Relaxed structures from a DFT study of La on C's site in SiC (P63mc)

They can include metastable forms and reference structures, such as a clean host or a free molecule. Learned potentials proposed many of the starting structures, and made any amorphous part.

A periodic cell (C47LaSi48, charge +6, atomic moments summing to 0.5 μB), relaxed in r2SCAN with forces of up to 0.30 eV/Å left:
96
Lattice="0 0 10.0772 9.2335 5.3309 0 0 10.6619 0" pbc="T T T"
Si 0.005 5.341 0.002
Si 4.628 7.997 0.001
La 8.651 4.999 1.458
C 1.596 2.706 1.887
C 4.622 2.669 1.881
C 6.1 5.295 1.902
C 3.027 5.379 1.863
C 7.735 7.919 1.894
C 4.633 7.984 1.891
C 1.492 8.071 1.894
C 6.171 10.593 1.862
C 3.139 10.692 1.887
C 9.23 10.682 1.891
C 7.636 13.298 1.902
Si 1.539 4.51 2.531
Si 4.481 4.463 2.476
Si 3.099 7.121 2.533
Si 4.675 9.74 2.531
Si 7.717 9.783 2.533
Si 6.105 12.311 2.476
Si 3.1 1.791 2.559
Si 6.144 7.09 2.569
Si 9.211 12.437 2.569
Si 0.095 2.154 2.725
Si 1.914 9.665 2.725
Si 6.771 3.909 3.038
C 3.097 1.789 4.434
C 4.681 4.432 4.376
C 1.568 4.461 4.412
C 0.019 7.114 4.441
C 3.1 7.122 4.411
C 6.17 7.122 4.441
C 4.647 9.79 4.412
C 7.717 9.786 4.411
C 6.178 12.5 4.376
C 0.026 1.815 4.507
C 7.698 4.445 4.503
C 1.584 9.778 4.506
Si 0.028 0.017 5.044
Si 3.094 5.357 5.042
Si 6.186 10.663 5.042
Si 1.601 2.713 5.08
Si 4.623 2.669 5.061
Si 0.025 5.331 5.06
Si 6.14 5.393 5.111
Si 1.567 7.962 5.073
Si 4.629 8.018 5.06
Si 7.679 8.038 5.073
Si 3.15 10.693 5.079
Si 7.74 13.283 5.111
C 1.569 2.712 6.933
C 4.629 2.673 6.929
C 0.015 5.332 6.934
C 3.097 5.339 6.92
C 6.125 5.333 6.947
C 1.571 7.979 6.933
C 4.625 8.009 6.934
C 7.696 8.033 6.933
C 3.132 10.665 6.933
C 6.172 10.674 6.92
C 7.681 13.299 6.947
C 0.013 0.007 7.033
Si 1.7 0.982 7.495
Si 7.577 6.299 7.496
Si 0.01 8.742 7.496
Si 6.147 3.549 7.554
Si 0.015 3.573 7.569
Si 3.111 3.582 7.568
Si 1.552 6.203 7.564
Si 4.594 6.246 7.567
Si 3.102 8.888 7.568
Si 6.148 8.904 7.564
Si 7.706 11.517 7.567
Si 4.658 11.564 7.567
Si 0.047 0.027 8.978
C 1.574 0.909 9.422
C 6.138 3.544 9.44
C 7.677 6.214 9.412
C 9.22 14.204 9.413
C 0.01 3.561 9.46
C 3.08 3.566 9.459
C 1.532 6.237 9.457
C 4.6 6.23 9.455
C 3.088 8.891 9.46
C 6.168 8.87 9.457
C 4.628 11.546 9.458
C 7.695 11.53 9.456
Si 6.082 5.299 10.026
Si 7.63 13.28 10.027
Si 1.54 2.691 10.063
Si 4.6 2.656 10.058
Si 3.057 5.345 10.056
Si 1.565 8.008 10.054
Si 7.718 8.013 10.054
Si 6.157 10.637 10.056
Si 3.1 10.65 10.062

A periodic cell (C47LaSi48, charge +4, atomic moments summing to 0.5 μB), relaxed in r2SCAN with forces of up to 0.37 eV/Å left:
96
Lattice="0 0 10.0772 9.2335 5.3309 0 0 10.6619 0" pbc="T T T"
Si 0.004 5.34 0.001
Si 3.089 5.347 0.005
Si 1.556 7.98 0.009
Si 4.598 7.997 0.005
Si 3.087 10.661 0.001
Si 6.149 10.684 0.009
Si 4.637 13.329 0.005
Si 7.685 13.311 0.006
Si 0.063 1.815 1.603
C 1.613 2.708 1.848
C 0 5.328 1.893
C 3.086 5.337 1.888
C 6.152 5.328 1.896
C 1.536 7.992 1.893
C 4.61 8.009 1.89
C 7.68 7.998 1.864
C 3.074 10.663 1.893
C 6.15 10.662 1.892
C 4.626 13.331 1.888
C 7.701 13.316 1.89
C 9.227 15.981 1.865
Si 4.61 4.439 2.516
Si 1.549 4.47 2.504
Si 0.002 7.102 2.514
Si 3.077 7.106 2.505
Si 6.114 7.101 2.483
Si 1.554 9.756 2.49
Si 4.612 9.779 2.515
Si 7.687 9.796 2.49
Si 3.106 12.434 2.505
Si 6.153 12.44 2.505
Si 7.668 15.072 2.483
La 8.79 6.857 4.12
C 4.622 4.445 4.41
C 1.55 4.479 4.404
C 3.084 7.092 4.398
C 6.138 7.102 4.417
C 1.557 9.762 4.401
C 4.601 9.778 4.411
C 7.695 9.796 4.4
C 3.115 12.43 4.404
C 9.23 12.423 4.411
C 6.145 12.452 4.398
C 7.684 15.091 4.419
Si 1.565 7.919 5.044
Si 6.102 10.722 5.044
Si 4.643 2.683 5.052
Si 0.009 5.334 5.061
Si 3.107 5.345 5.052
Si 6.12 5.31 5.082
Si 4.543 8.015 5.057
Si 3.086 10.668 5.061
Si 7.673 13.252 5.057
Si 1.829 2.833 5.175
Si 7.032 8.405 5.361
Si 0.024 9.888 5.361
C -0.001 5.332 6.929
C 3.084 5.339 6.929
C 6.147 5.325 6.939
C 1.546 7.985 6.931
C 4.601 7.998 6.939
C 3.079 10.66 6.93
C 6.149 10.674 6.931
C 4.628 13.328 6.929
C 7.689 13.313 6.939
C 1.563 2.679 6.985
C 9.23 5.331 6.989
C 7.695 7.992 6.988
Si 0.015 3.581 7.566
Si 3.128 3.582 7.578
Si 1.548 6.207 7.574
Si 4.609 6.224 7.577
Si 7.66 6.199 7.575
Si 0.001 8.806 7.627
Si 3.069 8.888 7.577
Si 6.089 8.924 7.625
Si 1.571 11.549 7.566
Si 7.694 11.54 7.577
Si 4.611 11.563 7.574
Si 6.156 14.206 7.577
C 0.008 3.564 9.444
C 3.132 3.585 9.442
C 7.685 6.214 9.447
C 1.552 11.552 9.444
C 1.544 6.214 9.459
C 4.624 6.229 9.46
C 0.006 8.85 9.478
C 3.072 8.89 9.461
C 6.128 8.908 9.477
C 7.697 11.543 9.461
C 4.614 11.557 9.46
C 6.168 14.216 9.46
Si 1.606 2.704 9.981
Si 7.662 8.015 10.001
Si 0 10.625 10.002
Si 6.145 5.325 10.075

A periodic cell (C47LaSi48, charge +3), relaxed in HSE06:
96
Lattice="0 0 10.0772 9.2335 5.3309 0 0 10.6619 0" pbc="T T T"
Si 0.031 0.022 0
Si 6.165 5.343 0.011
Si 1.568 7.997 0.005
Si 4.624 8.012 0.009
Si 7.723 8.022 0
Si 6.165 10.696 0.006
Si 7.707 13.336 0.009
C 4.668 2.701 1.843
C 1.684 2.755 1.763
C 3.129 5.366 1.843
C 0.056 0.054 1.937
C 0.025 5.354 1.868
C 6.196 5.36 1.908
C 1.575 8.01 1.884
C 4.657 8.025 1.892
C 7.763 8.027 1.937
C 3.104 10.681 1.868
C 6.18 10.695 1.884
C 7.735 13.357 1.891
Si 0.202 1.9 2.312
Si 1.593 4.51 2.449
Si 3.158 12.462 2.449
Si 4.645 4.465 2.487
Si 0.033 7.125 2.499
Si 3.118 7.125 2.486
Si 6.184 7.138 2.516
Si 1.587 9.777 2.506
Si 4.643 9.803 2.5
Si 7.717 9.822 2.506
Si 6.186 12.475 2.486
Si 7.73 15.124 2.516
C 1.578 4.528 4.344
C 3.167 12.44 4.344
C 4.624 4.452 4.383
C 0.018 7.108 4.4
C 3.112 7.082 4.378
C 6.104 7.126 4.441
C 1.638 9.699 4.398
C 4.621 9.799 4.401
C 7.675 9.902 4.398
C 6.147 12.49 4.378
C 7.682 15.062 4.441
Si 1.766 2.802 4.878
Si 4.65 2.697 5.019
Si 0.024 5.348 5.036
Si 3.117 5.352 5.019
La 8.606 6.754 4.955
Si 1.616 7.895 5.027
Si 3.1 10.683 5.036
Si 6.101 10.79 5.027
Si 6.102 5.306 5.073
Si 4.535 8.024 5.051
Si 7.675 13.253 5.051
Si 6.929 8.542 5.331
Si 0.088 9.741 5.331
C 1.48 2.639 6.781
C 4.617 2.671 6.893
C -0.001 5.339 6.91
C 3.078 5.337 6.893
C 6.141 5.328 6.938
C 1.547 7.984 6.924
C 4.589 8.004 6.94
C 3.078 10.667 6.911
C 6.142 10.684 6.925
C 7.682 13.31 6.941
C 7.622 8.021 6.982
C 9.212 15.929 6.981
Si 3.082 3.562 7.483
Si 9.224 8.911 7.526
Si 1.551 11.539 7.527
Si 1.548 6.208 7.554
Si 4.601 6.229 7.565
Si 7.641 6.194 7.627
Si 3.067 8.892 7.569
Si 6.083 8.927 7.645
Si 7.69 11.547 7.569
Si 4.606 11.573 7.555
Si 9.228 14.142 7.644
Si 6.151 14.207 7.565
C 1.553 0.912 9.416
C 0.022 3.564 9.416
C 3.11 3.578 9.364
C 6.182 3.574 9.448
C 1.556 6.229 9.438
C 4.642 6.242 9.447
C 4.629 11.569 9.438
C 7.714 6.237 9.485
C 0.022 8.887 9.501
C 3.09 8.902 9.452
C 6.163 8.912 9.502
C 7.709 11.562 9.452
Si 1.594 2.704 9.98
Si 4.637 2.687 10.035
Si 3.102 5.347 10.035
Si 0.017 5.347 10.055
Si 3.095 10.678 10.055

A periodic cell (C47LaSi48, charge +2, net moment 1 μB), relaxed in HSE06 with forces of up to 0.11 eV/Å left:
96
Lattice="0 0 10.0772 9.2335 5.3309 0 0 10.6619 0" pbc="T T T"
Si 0.008 5.338 0.001
Si 3.091 5.346 0.012
Si 1.552 7.983 0.009
Si 4.603 8.003 0.005
Si 3.087 10.665 0.001
Si 6.151 10.68 0.009
Si 4.636 13.331 0.012
Si 7.693 13.313 0.005
Si 0.055 1.809 1.571
C 1.607 2.705 1.868
C 0.006 5.326 1.889
C 3.084 5.339 1.895
C 6.148 5.327 1.891
C 1.539 7.991 1.893
C 4.607 8.009 1.891
C 7.668 8.006 1.866
C 3.076 10.669 1.889
C 6.151 10.665 1.893
C 4.627 13.328 1.895
C 7.701 13.313 1.891
C 9.228 15.966 1.866
Si 4.608 4.438 2.522
Si 1.549 4.463 2.529
Si 0.004 7.098 2.519
Si 3.078 7.107 2.521
Si 6.115 7.101 2.489
Si 1.556 9.761 2.499
Si 4.61 9.783 2.519
Si 7.692 9.795 2.499
Si 3.1 12.438 2.53
Si 6.154 12.44 2.521
Si 7.669 15.074 2.489
La 8.729 6.816 4.086
C 4.617 4.443 4.412
C 1.567 4.479 4.419
C 0.006 7.086 4.408
C 3.091 7.097 4.409
C 6.122 7.098 4.415
C 1.583 9.755 4.393
C 4.601 9.79 4.408
C 7.702 9.819 4.393
C 3.124 12.445 4.419
C 6.154 12.455 4.409
C 7.67 15.081 4.416
Si 4.635 2.678 5.049
Si 0.023 5.325 5.049
Si 3.098 5.34 5.049
Si 1.567 7.931 5.045
Si 3.084 10.685 5.049
Si 6.114 10.718 5.044
Si 1.677 2.745 5.143
Si 6.117 5.309 5.072
Si 4.558 8.024 5.061
Si 7.69 13.262 5.061
Si 7.018 8.426 5.357
Si 0.035 9.861 5.357
C 4.629 2.672 6.93
C 0.002 5.331 6.927
C 3.09 5.337 6.93
C 6.148 5.326 6.935
C 1.556 7.981 6.937
C 4.598 7.997 6.947
C 3.079 10.664 6.927
C 6.15 10.684 6.937
C 7.686 13.311 6.947
C 0 0.011 6.987
C 1.589 2.694 7.008
C 7.704 7.991 6.986
Si 1.566 0.905 7.558
Si 0.029 3.569 7.558
Si 3.122 3.579 7.579
Si 1.553 6.206 7.57
Si 4.609 6.227 7.573
Si 7.671 6.206 7.564
Si 0.004 8.82 7.602
Si 3.071 8.889 7.576
Si 6.101 8.921 7.602
Si 7.695 11.542 7.576
Si 4.612 11.569 7.57
Si 6.159 14.204 7.574
C 0.01 3.573 9.442
C 7.679 6.21 9.438
C 1.56 11.55 9.442
C 3.138 3.588 9.455
C 1.548 6.214 9.46
C 4.624 6.232 9.462
C 0.008 8.847 9.466
C 3.073 8.892 9.463
C 6.127 8.911 9.465
C 7.698 11.543 9.464
C 4.617 11.561 9.46
C 6.171 14.215 9.462
Si 1.604 2.703 9.992
Si 7.667 8.015 10
Si 0.002 10.629 10
Si 6.147 5.326 10.072

A periodic cell (C47LaSi48, charge +1, net moment 2 μB), relaxed in HSE06:
96
Lattice="0 0 10.0772 9.2335 5.3309 0 0 10.6619 0" pbc="T T T"
Si 3.1 5.349 0.012
Si 1.558 7.987 0.005
Si 4.613 8.009 0.001
Si 6.159 10.679 0.004
Si 4.645 13.334 0.013
Si 7.705 13.315 0.001
Si 0.059 1.809 1.578
C 1.615 2.707 1.867
C 0.017 5.328 1.882
C 3.093 5.344 1.895
C 6.155 5.328 1.884
C 1.548 7.995 1.89
C 4.616 8.012 1.887
C 7.674 8.009 1.858
C 0.002 10.634 1.858
C 3.085 10.674 1.882
C 6.161 10.667 1.889
C 4.637 13.33 1.895
C 7.71 13.316 1.888
Si 4.618 4.441 2.522
Si 1.558 4.466 2.531
Si 0.015 7.099 2.519
Si 3.087 7.114 2.53
Si 6.124 7.102 2.49
Si 1.565 9.768 2.499
Si 4.618 9.787 2.519
Si 7.705 9.796 2.499
Si 3.109 12.44 2.531
Si 6.167 12.44 2.53
Si 7.676 15.078 2.491
La 8.721 6.816 4.114
C 4.626 4.444 4.41
C 1.582 4.484 4.419
C 0.018 7.079 4.4
C 3.1 7.11 4.415
C 6.126 7.091 4.404
C 1.595 9.768 4.383
C 4.602 9.802 4.399
C 7.722 9.82 4.382
C 3.137 12.452 4.418
C 6.171 12.451 4.415
C 7.669 15.084 4.405
Si 0.032 5.324 5.042
Si 3.11 5.352 5.047
Si 1.563 7.951 5.049
Si 3.091 10.689 5.041
Si 4.653 13.339 5.047
Si 1.689 2.75 5.143
Si 6.127 5.312 5.064
Si 4.586 8.039 5.067
Si 6.131 10.698 5.051
Si 7.715 13.274 5.065
Si 7.006 8.436 5.359
Si 0.039 9.846 5.358
C 4.636 2.677 6.929
C 0.011 5.333 6.925
C 3.1 5.338 6.929
C 6.159 5.33 6.932
C 1.572 7.976 6.944
C 3.087 10.667 6.925
C 6.156 10.699 6.946
C 0.01 0.019 6.992
C 1.602 2.7 7.008
C 4.598 7.997 6.955
C 7.719 7.991 6.993
C 7.689 13.309 6.954
Si 1.57 0.91 7.554
Si 0.036 3.567 7.554
Si 3.132 3.582 7.575
Si 1.564 6.208 7.568
Si 4.617 6.233 7.57
Si 7.687 6.213 7.561
Si 0.014 8.828 7.575
Si 3.08 8.888 7.575
Si 6.115 8.921 7.572
Si 7.7 11.547 7.575
Si 4.622 11.574 7.568
Si 6.17 14.206 7.57
C 0.018 3.575 9.44
C 7.686 6.212 9.438
C 1.568 11.552 9.439
C 3.145 3.59 9.455
C 1.558 6.215 9.459
C 4.632 6.235 9.46
C 0.016 8.846 9.455
C 3.08 8.897 9.464
C 6.132 8.915 9.454
C 7.708 11.544 9.464
C 4.624 11.566 9.46
C 6.179 14.217 9.46
Si 1.608 2.703 9.992
Si 7.671 8.02 9.994
Si 0.01 10.627 9.995
Si 0.018 5.339 10.076
Si 6.155 5.328 10.069
Si 3.095 10.67 10.076

A periodic cell (C47LaSi48, net moment 1 μB), relaxed in HSE06 with forces of up to 0.33 eV/Å left:
96
Lattice="0 0 10.0772 9.2335 5.3309 0 0 10.6619 0" pbc="T T T"
Si 3.094 5.34 0.009
Si 1.552 7.998 0.004
Si 4.627 8.01 -0.001
Si 6.165 10.669 0.003
Si 4.634 13.333 0.009
Si 7.714 13.326 0
Si 0.052 1.805 1.549
C 1.627 2.714 1.877
C 0.016 5.322 1.88
C 3.094 5.346 1.894
C 6.157 5.329 1.886
C 1.55 7.994 1.891
C 4.609 8.014 1.887
C 7.657 8.013 1.88
C 3.08 10.677 1.88
C 6.16 10.669 1.89
C 4.64 13.33 1.894
C 7.708 13.309 1.888
C 9.231 15.949 1.881
Si 4.618 4.441 2.521
Si 1.562 4.458 2.531
Si 0.015 7.096 2.514
Si 3.085 7.113 2.53
Si 6.12 7.109 2.494
Si 1.556 9.767 2.503
Si 4.615 9.789 2.514
Si 7.699 9.789 2.503
Si 3.105 12.449 2.531
Si 6.166 12.439 2.53
Si 7.68 15.07 2.494
La 8.715 6.812 4.066
C 4.624 4.443 4.409
C 1.584 4.489 4.42
C 0.017 7.078 4.396
C 3.097 7.111 4.418
C 6.117 7.088 4.409
C 1.599 9.764 4.387
C 4.601 9.8 4.396
C 7.72 9.825 4.387
C 6.171 12.449 4.418
C 3.143 12.452 4.42
C 7.663 15.078 4.41
Si 0.033 5.325 5.039
Si 3.11 5.353 5.047
Si 3.092 10.69 5.039
Si 4.654 13.339 5.048
Si 1.686 2.748 5.137
Si 6.125 5.311 5.064
Si 1.558 7.952 5.052
Si 4.585 8.038 5.068
Si 6.13 10.695 5.053
Si 7.717 13.275 5.068
Si 7.004 8.435 5.359
Si 0.038 9.843 5.359
C 0.011 5.34 6.916
C 3.099 5.34 6.93
C 6.157 5.329 6.926
C 1.572 7.979 6.947
C 3.093 10.663 6.916
C 6.158 10.697 6.948
C 4.638 13.338 6.93
C 0.011 0.018 6.988
C 1.605 2.702 7.001
C 4.601 7.995 6.956
C 7.718 7.993 6.988
C 7.689 13.312 6.956
Si 0.038 3.574 7.548
Si 1.577 11.57 7.548
Si 3.13 3.582 7.583
Si 1.563 6.21 7.569
Si 4.618 6.23 7.574
Si 7.686 6.212 7.557
Si 0.014 8.835 7.587
Si 3.083 8.888 7.577
Si 6.121 8.918 7.585
Si 7.702 11.55 7.577
Si 4.623 11.572 7.57
Si 6.168 14.207 7.574
C 0.021 3.602 9.413
C 7.666 6.2 9.414
C 1.592 11.541 9.414
C 3.13 3.581 9.456
C 1.559 6.223 9.46
C 4.628 6.233 9.464
C 0.018 8.87 9.461
C 3.087 8.892 9.466
C 6.153 8.904 9.46
C 4.631 11.562 9.46
C 7.707 11.551 9.466
C 6.175 14.215 9.464
Si 0.012 0.023 10.02
Si 1.568 2.681 10.016
Si 7.722 7.991 10.019
Si 0.018 5.341 10.068
Si 6.156 5.329 10.066
Si 3.097 10.669 10.069

A periodic cell (C47LaSi48, charge -1), relaxed in HSE06 with forces of up to 0.17 eV/Å left:
96
Lattice="0 0 10.0772 9.2335 5.3309 0 0 10.6619 0" pbc="T T T"
Si 3.094 5.34 0.014
Si 1.548 7.999 0.002
Si 6.165 10.665 0.002
Si 4.635 13.333 0.014
Si 0.047 1.802 1.542
C 1.624 2.712 1.883
C 0.019 5.321 1.874
C 3.094 5.349 1.899
C 6.154 5.328 1.882
C 1.548 7.998 1.89
C 4.608 8.014 1.886
C 7.654 8.01 1.866
C 3.081 10.68 1.874
C 6.163 10.666 1.889
C 4.643 13.328 1.9
C 7.707 13.309 1.886
C 9.227 15.947 1.866
Si 4.618 4.441 2.525
Si 1.562 4.459 2.535
Si 0.016 7.094 2.514
Si 3.082 7.12 2.543
Si 6.119 7.108 2.494
Si 1.555 9.776 2.501
Si 4.615 9.79 2.514
Si 7.706 9.783 2.502
Si 3.106 12.448 2.535
Si 6.171 12.433 2.543
Si 7.678 15.071 2.494
La 8.722 6.814 4.09
C 4.621 4.442 4.413
C 7.651 4.421 4.394
C 1.593 4.491 4.423
C 0.02 7.066 4.386
C 3.09 7.13 4.428
C 6.115 7.079 4.395
C 1.593 9.798 4.371
C 4.593 9.808 4.385
C 7.747 9.802 4.372
C 6.186 12.433 4.428
C 3.149 12.458 4.423
Si 0.036 5.322 5.032
Si 3.11 5.368 5.047
Si 3.09 10.694 5.031
Si 4.669 13.331 5.047
Si 1.683 2.746 5.13
Si 6.125 5.312 5.056
Si 1.526 7.981 5.065
Si 4.607 8.053 5.076
Si 6.139 10.654 5.067
Si 7.742 13.288 5.076
Si 6.987 8.438 5.368
Si 0.031 9.826 5.367
C 4.636 2.679 6.932
C 0.012 5.34 6.915
C 3.101 5.337 6.932
C 6.157 5.329 6.925
C 3.094 10.665 6.915
C 0.014 0.028 6.999
C 1.606 2.702 6.998
C 1.582 7.97 6.963
C 4.592 7.992 6.967
C 7.727 7.992 7.001
C 6.156 10.709 6.964
C 7.68 13.305 6.967
Si 0.036 3.572 7.546
Si 1.575 11.569 7.546
Si 3.128 3.58 7.582
Si 1.566 6.21 7.571
Si 4.617 6.233 7.574
Si 7.691 6.215 7.556
Si 0.015 8.838 7.555
Si 3.082 8.885 7.581
Si 6.124 8.919 7.556
Si 7.699 11.55 7.581
Si 4.625 11.574 7.571
Si 6.17 14.205 7.574
C 0.02 3.601 9.412
C 7.664 6.199 9.415
C 0.015 8.861 9.45
C 1.591 11.54 9.413
C 3.129 3.58 9.459
C 1.56 6.219 9.463
C 4.626 6.231 9.465
C 3.085 8.896 9.469
C 6.144 8.905 9.451
C 7.71 11.547 9.47
C 4.629 11.565 9.463
C 6.173 14.214 9.465
Si 0.01 0.011 10.01
Si 1.562 2.677 10.02
Si 7.712 7.996 10.01
Si 0.02 5.337 10.069
Si 6.155 5.328 10.066
Si 4.625 8.012 10.075
Si 3.095 10.673 10.069
Si 7.715 13.324 10.076

A periodic cell (C47LaSi48, charge -2, net moment 1 μB), relaxed in HSE06 with forces of up to 0.16 eV/Å left:
96
Lattice="0 0 10.0772 9.2335 5.3309 0 0 10.6619 0" pbc="T T T"
Si 3.073 5.327 0.002
Si 4.605 8.004 0.013
Si 6.142 10.669 0.013
Si 7.697 13.333 0.001
Si 9.166 7.146 1.666
C 7.576 8.068 1.845
C 1.593 2.688 1.897
C 4.635 2.68 1.881
C 3.082 5.337 1.887
C 6.161 5.346 1.876
C 1.537 7.972 1.882
C 4.595 7.998 1.897
C 0.01 10.603 1.896
C 9.223 10.649 1.877
C 3.084 10.657 1.879
C 6.142 10.682 1.897
C 7.692 13.321 1.887
Si 1.542 4.453 2.512
Si 4.625 4.456 2.516
Si 3.07 7.103 2.539
Si 6.13 7.12 2.53
Si 1.555 9.732 2.505
Si 4.617 9.772 2.524
Si 7.669 9.79 2.53
Si 3.117 12.442 2.504
Si 6.154 12.449 2.539
Si 9.225 12.424 2.515
Si 7.684 15.094 2.51
La 0.595 1.427 4.206
C 7.624 4.426 4.377
C 1.52 4.509 4.378
C 4.652 4.479 4.386
C 3.068 7.111 4.425
C 6.095 7.12 4.416
C 1.596 9.709 4.396
C 4.615 9.774 4.415
C 7.651 9.824 4.417
C 3.159 12.416 4.394
C 9.216 12.387 4.387
C 6.146 12.451 4.426
Si 6.156 5.357 5.029
Si 4.584 8.002 5.04
Si 9.21 10.647 5.03
Si 6.134 10.691 5.041
Si 4.638 2.723 5.081
Si 3.118 5.342 5.064
Si 1.501 7.945 5.079
Si 7.577 8.069 5.111
Si 3.095 10.649 5.06
Si 7.706 13.29 5.065
Si 2.273 3.124 5.347
Si 9.198 15.126 5.35
C 6.149 5.33 6.916
C 4.608 8.006 6.926
C 3.09 10.653 6.932
C 6.142 10.664 6.926
C 9.229 10.665 6.915
C 1.514 2.661 6.977
C 3.09 5.375 6.964
C 9.224 5.356 6.979
C 1.567 7.961 6.972
C 7.633 8.03 6.993
C 4.659 13.316 6.974
C 7.662 13.292 6.964
Si 3.115 3.579 7.547
Si 7.672 6.235 7.543
Si 9.21 8.894 7.544
Si 1.55 11.545 7.535
Si 9.229 14.169 7.547
Si 1.547 6.209 7.583
Si 4.62 6.242 7.57
Si 3.079 8.872 7.574
Si 6.113 8.908 7.576
Si 7.677 11.537 7.569
Si 4.627 11.555 7.575
Si 6.168 14.211 7.584
C 7.653 6.212 9.411
C 6.11 8.913 9.448
C 9.221 8.925 9.414
C 1.574 11.532 9.414
C 3.082 3.564 9.452
C 6.159 3.566 9.469
C 1.53 6.212 9.47
C 4.614 6.232 9.463
C 3.068 8.881 9.464
C 7.683 11.549 9.463
C 4.616 11.561 9.465
C 9.229 14.207 9.452
Si 1.506 2.648 10.047
Si 9.231 5.372 10.046
Si 7.68 8.004 10.021
Si 4.611 2.679 10.074
Si 6.15 5.342 10.071
Si 1.523 7.994 10.075
Si 3.083 10.658 10.067
Si 9.222 10.661 10.071

A periodic cell (C47LaSi48, charge +7), relaxed in HSE06 with forces of up to 0.20 eV/Å left:
96
Lattice="0 0 10.0772 9.2335 5.3309 0 0 10.6619 0" pbc="T T T"
Si 0.002 5.346 0.009
Si 6.143 5.321 0.009
Si 3.094 5.359 0.013
Si 1.559 7.969 0.012
Si 4.587 7.993 0.012
Si 3.094 10.653 0.009
Si 6.144 10.689 0.012
Si 4.651 13.323 0.013
Si 7.678 13.3 0.012
Si 9.228 7.104 1.438
C 0 0 1.86
C 1.536 2.662 1.859
C 4.619 2.669 1.895
C 0.001 5.329 1.903
C 3.084 5.328 1.895
C 6.156 5.329 1.902
C 1.536 7.992 1.894
C 4.617 7.999 1.894
C 7.696 7.994 1.86
C 3.078 10.661 1.903
C 6.152 10.658 1.894
C 7.699 13.323 1.894
Si 4.616 4.44 2.512
Si 1.545 4.464 2.478
Si -0.001 7.106 2.512
Si 3.077 7.107 2.492
Si 6.133 7.098 2.479
Si 1.555 9.756 2.478
Si 4.617 9.771 2.512
Si 7.689 9.793 2.479
Si 3.101 12.431 2.478
Si 6.156 12.436 2.492
Si 7.677 15.086 2.479
La 0.037 1.786 4.064
C 3.053 1.773 4.403
C 1.525 4.422 4.403
C 4.631 4.448 4.415
C 7.699 4.462 4.403
C 0.001 7.089 4.414
C 3.077 7.11 4.386
C 6.178 7.098 4.402
C 7.715 9.749 4.403
C 1.528 9.8 4.403
C 4.602 9.78 4.414
C 6.157 12.433 4.386
Si 3.14 5.385 5.046
Si 1.554 7.921 5.048
Si 4.542 8.022 5.048
Si 6.099 10.709 5.048
Si 7.68 13.245 5.047
Si 4.695 13.351 5.046
Si 0.003 5.335 5.081
Si 6.151 5.326 5.081
Si 3.084 10.659 5.081
Si 2.142 3.013 5.336
Si 7.114 8.325 5.325
Si 9.228 15.317 5.328
C 0.003 5.334 6.942
C 3.085 5.336 6.922
C 6.154 5.328 6.942
C 1.543 7.988 6.922
C 4.61 7.996 6.921
C 3.084 10.659 6.942
C 6.152 10.667 6.922
C 4.626 13.327 6.922
C 7.693 13.318 6.921
C 0.002 0.001 6.981
C 1.539 2.663 6.981
C 7.699 7.994 6.981
Si 0.003 3.592 7.574
Si 3.169 3.604 7.626
Si 1.547 6.211 7.579
Si 4.624 6.226 7.579
Si 7.664 6.199 7.575
Si 0.003 8.784 7.622
Si 3.071 8.884 7.579
Si 6.073 8.933 7.62
Si 1.575 11.53 7.574
Si 7.693 11.541 7.579
Si 4.615 11.557 7.579
Si 6.168 14.214 7.579
C 1.536 0.892 9.467
C 0.003 3.546 9.467
C 3.136 3.585 9.469
C 1.548 6.207 9.46
C 4.627 6.229 9.46
C 7.703 6.222 9.468
C 0.003 8.82 9.466
C 3.067 8.886 9.46
C 6.103 8.916 9.466
C 7.693 11.537 9.46
C 4.612 11.561 9.46
C 6.171 14.216 9.46
Si 1.621 2.711 9.964
Si 7.615 8.043 9.963
Si 0.002 10.567 9.963
